Calculated properties

| Crystal | Space group | Case | Method | Remark | Result |
|---|---|---|---|---|---|
| ordered Hf0.25Zr1.75N2O | Imm2, No. 44 | - | DFT (PBEsol) | doubtful: it relaxed to a cell whose proportions differ from the given one's by over 8% | average volume per atom 17.5 Å³/atom |
| Ba2ZrFeO6 | I4/mmm, No. 139 | neutral nitrogen interstitial, 30-atom cell | DFT (r2SCAN) | - | displacement d_max of the most displaced host atom 0.406 Å |
| Fe3Co2Pt2Ni5 | Pmm2, No. 25 | neutral cobalt-on-platinum antisite (next to 4 Co, 4 Fe, 2 Ni and 2 Pt), 48-atom cell | DFT (r2SCAN) | - | DOS within ~0.4 eV of E_F 0.595 states/eV per atom; DOS spin polarization near E_F -52.06 %; M_tot per cell 69.69 μB; maximum local spin moment 3.273 μB |
| Ti3S | Cmcm, No. 63 | (010)-oriented surface, 9.2 Å film | hybrid DFT (HSE06) | - | electron work function 4.06 eV |
| Hf2PtNiSi2 | R3m, No. 160 | - | HISS | - | harmonic mean of the directional hole effective masses 0.472 m_e; Hill shear modulus 90.10 GPa; aggregate Young's modulus Y (VRH) 230.9 GPa; single-crystal elastic constant C11 298.5 GPa; single-crystal elastic constant C12 120.4 GPa; single-crystal elastic constant C13 107.5 GPa |
| Cd3Zn3SSe5 | P3m1, No. 156 | substitutional indium impurity at the cadmium site (site 3 of 3), 1 in 9 | MACE-MPA-0 (machine-learned potential) | - | substitution energy 0.44 eV |
| Rb3NiO2 | P42/mnm, No. 136 | (100)-oriented surface, 9.3 Å film | DFT (r2SCAN) | - | DOS within ~0.2 eV of E_F 0.465 states/eV per atom; maximum local spin moment 0.979 μB |
| Ba4Au3 | R-3m, No. 166 | (0001)-oriented surface, 9.1 Å film | r2SCAN+rVV10 | - | surface energy γ 0.43 J m-2 |
| SrLaCuSe3 | P21/m, No. 11 | (010)-oriented surface, 8.2 Å film | hybrid DFT (HSE06) | - | surface energy γ 0.64 J m-2 |
| Pt2Ni | I41/amd, No. 141 | (001)-oriented surface, 22.8 Å film | MEAM (force field) | - | surface energy γ 2.15 J m-2 |
| In2AlAs3 | C2, No. 5 | (100)-oriented surface, 6.3 Å film | DFT (r2SCAN) | - | EA 4.62 eV |
| ordered SrMg0.5Zn0.5 | Fm-3m, No. 225 | substitutional lithium impurity at the magnesium site, 1 in 8 | r2SCAN+D3(BJ) | - | DOS within ~0.4 eV of E_F 0.775 states/eV per atom |